Calculated properties

GGA-PBEsol gives Ag₂Pb₂S₃ [C2/m, no. 12] (remark: without LO-TO splitting) a highest zone-center phonon of 276 cm-1.